According to r2SCAN meta-GGA, Fe impurity in Nb₄N₃ (I4/mmm) (rich limits set by the pure elements or spontaneous vacancies, ignoring other compounds) (remark: this method missed its lab check) has an equilibrium activation energy of diffusion by Nb vacancies, from its most stable site (Nb-rich) of 4.97 eV and an equilibrium activation energy of diffusion by Nb vacancies, from its most stable site (N-rich) of 3.34 eV.

At the r2SCAN+rVV10 level, the reaction O-H* + O-SiH2(NHtBu)* → (O)2SiH2* + tBuNH2 (later ligand exchange; following O-H* + SiH2(NHtBu)2 → O-SiH2(NHtBu)* + tBuNH2; the grafted Si is bonded to one O of the surface) on amorphous SiO₂ surface with an OH density of 4.1 nm⁻² (1.45 nm² cell) (remark: this method missed its lab check on barriers; may be largely strain; one patch of a glass that a learned potential made; the path ends above the lowest product, and the step's own rise may be far lower) shows an overall barrier (largest rise from any state to a later one, desorption included) of 0.84 eV.

At the HSE06 hybrid DFT level, V_Si + 2 H near the Si₄O₅N₂/Si(001) interface (1.0 Å into the Si from interface 1) (remark: one site in one model; includes a wider rearrangement of the stack; not checked against measurements) shows a passivation reaction energy (negative if exothermic) exchanging atoms with H2 molecules (Fermi level at mid-gap of Si) of -1.89 eV.

According to RPBE//rev-vdW-DF2, Mo(C₆H₆)₂(ads) on CO-precovered Mo(321) with a CO areal density of 6.6 × 10^14 cm⁻² (1.67 nm² cell) (remark: the same calculation in rev-vdW-DF2 missed its lab check on clean surfaces; a bond is so stretched that an adsorbate may be little more than its pieces) has an adsorption energy (negative if bound) of 0.20 eV.

At the r2SCAN+rVV10//rev-vdW-DF2 level, the reaction CCHCHCHC* → CHCHCHC* + C* on Ru/Si-terminated CsCl-type RuSi(110) precovered with 14.4 Si per nm² (0.97 nm² cell) (remark: not checked against measurements; the surface itself rearranges) shows a reaction energy (each species adsorbed separately) of 0.75 eV.

At the r2SCAN+rVV10 level, a P dopant on a Mg site in ordered Mg₀.₇₅Cd₀.₂₅Te (P4̄3m) (an ordered alloy) shows a distance from the P atom to its nearest neighbour, Te (charge 0) of 2.72 Å, a displacement of the P atom from the lattice site (charge 0) of 0.60 Å, a distance from the P atom to its nearest neighbour, Te (charge -1) of 2.66 Å, a displacement of the P atom from the lattice site (charge -1) of 1.11 Å, a distance from the P atom to its nearest neighbour, Te (charge -2) of 2.51 Å and a displacement of the P atom from the lattice site (charge -2) of 2.31 Å.

At the r2SCAN ΔSCF level, an O dopant on a P site complexed with a H interstitial in zinc-blende gallium(III) phosphide (charge +2, atom: O with 1 H at 0.98 Å and 2 Ga at 2.06 Å, part of the defect) (remark: such values missed their lab check; one k-point can split like atoms by about 0.3 eV) shows a core-level O 1s binding-energy shift (relative to O on P's site at charge +1) of 1.68 eV, an initial-state part of the O 1s shift (relative to O on P's site at charge +1) of 0.80 eV and a final-state (screening) part of the O 1s shift (relative to O on P's site at charge +1) of 0.88 eV.

According to r2SCAN+rVV10, polar orthorhombic (Pca21) Hf0.5Zr0.5O2 with Sc on 6.25% of the cation sites and H on 3.12% of the anion sites (stress-free, one quasi-random Hf15Zr15Sc2O62H2 cell, uniform polarization reversal with the polar and spacer layers swapping roles) (remark: this method missed its lab check; another path to the same state is lower; real films switch at far lower fields) has an intrinsic coercive field from the path's steepest slope (forward) of 18.5 MV/cm and an intrinsic coercive field from the path's steepest slope (backward) of 15.6 MV/cm.

According to r2SCAN+rVV10//rev-vdW-DF2, adsorbed SiH₄ on tetragonal WSi₂(112) (Si termination, 6.4 Br/nm² preadsorbed) (1.24 nm² cell) (remark: the same calculation in rev-vdW-DF2 missed its lab check on clean surfaces; the surface itself rearranges; the layer has a lower arrangement that the search missed) has an adsorption energy (negative if bound) of -0.24 eV and a change in adsorption energy from the clean surface (positive if weaker) of -0.01 eV.

According to r2SCAN meta-GGA, Hf₀.₅Zr₀.₅O₂ in the polar orthorhombic Pca2_1 structure with S substituted on 1.56% of the anion sites (stress-free, one quasi-random Hf16Zr16O63S cell) (remark: not checked against measurements) has a lattice constant a of 5.283 Å, a lattice constant b of 5.070 Å and a lattice constant c of 5.087 Å.

According to r2SCAN+rVV10, an isolated Fe adatom at the A-type step (square microfacet) of Ir(111) has an energy at the step's foot relative to the terrace of -1.214 eV.

According to r2SCAN+rVV10, Cl/Si(111), coverage 3.9 Cl nm⁻², adsorbed on the clean 2×2 adatom/rest-atom reconstruction (1.53 nm² cell) has a mean Bader charge (added Cl bonded to 1 Si) of -0.77 e and a mean Cl-Si bond length (added Cl bonded to 1 Si) of 2.071 Å.

According to r2SCAN meta-GGA, an O atom (bonded to 3 In and 1 Zn; 3.18 Å from the defect) at an O vacancy (charge +2; the missing O was bonded to 1 In and 3 Zn; nearest metals Zn at 2.2 Å, In at 2.2 Å, Zn at 2.3 Å, Zn at 2.3 Å and In at 2.8 Å) in amorphous phase of In-Ga-Zn-O with 5:1:3 cation stoichiometry (remark: not checked against measurements; a learned potential made the glass; without the cell's charged background, about 0.2 eV higher per unit of positive charge; with the core hole its sign may differ) has an initial-state O 1s binding-energy shift (relative to its element's mean in the defect-free film) of 0.32 eV and an initial-state O 1s binding-energy shift (relative to the same atom without the defect) of 0.33 eV.

At the HSE06 hybrid DFT level, indium on the silicon site near the interface of a-SiO₂ on a-InGaZnO₄ (5.8 Å into the amorphous SiO2 from interface 2, at a site bonded to 4 O) (remark: one site in one model) shows a net spin moment (charge state +2) of 1 μB, a length of the In atom's shortest bond, to O (charge state +2) of 1.937 Å, an intrinsic atomic orbital (IAO) charge of the In atom (charge state +2) of 1.42 e and a largest Hirshfeld spin of one atom, on O (charge state +2) of 0.55 μB.

At the ωB97X-D3(BJ) level, the reactant complex for gas-phase oxidative addition of CH₃OH to Rh(CH₂CHCH₂)(CO) to give RhH(CH₂CHCH₂)(CH₃O)(CO) (singlet) shows an entropy at 298 K and 1 bar relative to the separated reactants of -157.0 J/(mol K) and a total Hirshfeld charge on the first reactant's atoms of -0.17 e.

According to PBE0-D3(BJ)//ωB97X-D3(BJ), the gas-phase oxidative addition Rh(C2H4)Cp + HBr → RhH(C2H4)CpBr (remark: the same calculation in ωB97M-V missed its lab check on transition metals' reaction enthalpies) has a reaction enthalpy at 298 K of -158.4 kJ/mol.

At the DD-r2SCAN level, a Cr dopant on a Zn site in zincite (zinc(II) oxide) (net spin 2 μB at charge +2 and 3 μB at charge +1) shows a transition level above valence band (+2/+1) of 1.65 eV and a transition level below conduction band (+2/+1) of 1.70 eV.

According to r2SCAN+rVV10 on rev-vdW-DF2 geometries, an ordered monolayer of the phosphonic acid C12H27O3P (R-PO(OH)2 → RPO3H* + H*, R = dodecyl, H* on a surface anion) on unmodified AlN (101̄0) surface (remark: not checked against measurements; a small difference, which magnifies errors; at one density or more, protons moved, so the layer isn't quite the equation's product) has a reaction energy per added molecule (on going from 2.59 to 3.24 per nm², negative if favourable) of -8.2 eV.

According to DFT (PBEsol), wurtzite GaN with 8.33% Be and 8.33% Ti on the cation sublattice (stress-free, one quasi-random Ga40Be4Ti4N48 cell, lowest unconstrained path found for polarization reversal in 48 formula units) (remark: not checked against measurements) has a switching barrier of 95.3 meV per formula unit.

At the RPBE//rev-vdW-DF2 level, adsorbed Al(C₂H₅)₃ on the Al-terminated (001) surface of θ-CuAl₂ with a hexafluoroacetylacetonate (hfac) precoverage of 2.2 per nm² (1.83 nm² cell, hfac: hexafluoroacetylacetonate) (remark: the same calculation in rev-vdW-DF2 missed its lab check on clean surfaces; the layer rearranges into a lower form than its reference; the search may have missed a lower arrangement of the layer) shows an adsorption energy (negative if bound) of 0.45 eV.

At the rev-vdW-DF2//r2SCAN+rVV10 level, the reaction Zr(N2H4)* + N2H4(g) → Zr(N2H4)2* at a top Zr atom (originally bonded to 6 F) on (100) surface of β-ZrF₄ (1.54 nm² cell) (remark: not checked against measurements; a state may be metastable) shows a reaction energy of the ligand's uptake of -1.01 eV.

According to r2SCAN with semicore states, a Zn atom (bonded to 5 O at 1.99 to 2.08 Å) in amorphous phase of In-Ga-Zn-O with 1:4:1 cation stoichiometry (defect-free, quenched sample 5) (remark: such values missed their lab check; a learned potential made the glass) has a quadrupole coupling C_Q of ⁶⁷Zn of 17.9 MHz.

According to r2SCAN on HSE06 geometries, S on O's site next to Sr on Hf's site in monoclinic HfO2 (P21/c) (charge +1, spin 1/2, on the O site with 3 Hf at a mean 2.08 Å, about C1 symmetry, nucleus: Hf with 7 O at 2.09 to 2.25 Å and 1 S at 2.57 Å, 2.57 Å from the atom with the most spin) (remark: this charge is never the stable one; the isotropic part lacks core polarization) has an isotropic ¹⁷⁷Hf hyperfine coupling a of -6.98 MHz and an axial ¹⁷⁷Hf hyperfine coupling b (A∥ = a + 2b) of 0.35 MHz.

According to r2SCAN meta-GGA, a Ga atom (bonded to 4 O; 3.59 Å from the defect) at an O vacancy with one H 2.2 Å away (charge -1; as H on metal; the missing O was bonded to 2 Ga and 1 Zn; the metals nearest to the vacant site are Ga at 1.4 Å, Ga at 1.6 Å, Zn at 2.4 Å, Ga at 2.7 Å and Zn at 3.1 Å) in amorphous Ga-Zn oxide (Ga:Zn = 5:1) (remark: not checked against measurements; a learned potential made the glass; metals trap two of the electrons; without the cell's charged background, about 0.2 eV higher per unit of positive charge; with the core hole its sign may differ) has an initial-state Ga 1s binding-energy shift (relative to its element's mean in the defect-free film) of -0.17 eV and an initial-state Ga 1s binding-energy shift (relative to the same atom without the defect) of -0.14 eV.